First-principles data

compound, symmetry, system, method, remark, ²⁹Si isotropic hyperfine coupling constant [MHz], anisotropic HF interaction constant b for ²⁹Si (defined by A∥ = a + 2b) [MHz]
diamond cubic elemental silicon, Fd-3m, "pair made of Te at a substitutional site and B at a substitutional site, charge 0, spin 1/2, about Cs symmetry, nucleus: Si with 3 Si at 2.33 to 2.34 Å and 1 Te at 2.66 Å, with the most spin, mean of 2 alike", PBEsol on HSE06 geometries, the cell is far too small for this state; sensitive to the k-mesh; the isotropic part lacks core polarization, -6.77, -7.07
4H-carborundum, -, "substitutional Be on the C site, 4H polytype, charge -1, spin 1/2, on the quasi-cubic site of C, about Cs symmetry, nucleus: Si with 4 C at 1.86 to 1.90 Å, 4.81 Å from the atom with the most spin, mean of 2 alike", DD-PBE0 on HSE06 geometries, the isotropic part lacks core polarization, -7.87, -1.04